First-principles data

According to r²SCAN, SmAgO2 (R-3m) (remark: 4f moments left out) has a net magnetic moment of 0.00 μB per atom.